DFT results

1. CrMn6SbO12 (C2/m): DFT-r2SCAN maximum spin magnetic moment on a single atom 3.890 μB
2. thortveitite-type Mn2P2O7: DFT-PBE maximum spin magnetic moment on a single atom 4.432 μB
3. MgNiFe4O8 (R3m): LDA+U (remark: not the ground state) maximum spin magnetic moment on a single atom 4.195 μB
4. NaFeMo2O8 (C2/c): DFT-r2SCAN maximum spin magnetic moment on a single atom 4.170 μB
5. BaGd2B18 (P4/mmm): PBE+U maximum spin magnetic moment on a single atom 6.890 μB
6. Rb2TlCr3F12 (R-3m): DFT-r2SCAN maximum spin magnetic moment on a single atom 2.860 μB
7. Cr2TiS4 (C2/m), -1% uniaxial deformation along [001]: DFT-HSE06 maximum spin magnetic moment on a single atom 2.759 μB
8. rutile-type VF2, +0.5% equibiaxial strain in (001): TPSS maximum spin magnetic moment on a single atom 2.682 μB
9. SrNi9As2P3 (P6_3/mmc): DFT-PBE maximum spin magnetic moment on a single atom 0.000 μB
10. FeTeO4 (Cmmm): DFT (LDA) (remark: not the ground state) maximum spin magnetic moment on a single atom 3.629 μB
11. CsZnNiF6 (Imma): DFT-r2SCAN maximum spin magnetic moment on a single atom 2.180 μB
12. LaCo6Ni6B6 (R-3m): DFT-PBE maximum spin magnetic moment on a single atom 0.150 μB
13. Gd2CO5 (Cmcm): PBE+U maximum spin magnetic moment on a single atom 6.840 μB
14. calcite-type VBO3 (R-3c): PBE+U maximum spin magnetic moment on a single atom 1.930 μB
15. Co2SiWO7 (Cm): DFT-PBE maximum spin magnetic moment on a single atom 2.562 μB
16. Na3Cr3GeO8 (P2/m): PBEsol+U maximum spin magnetic moment on a single atom 2.482 μB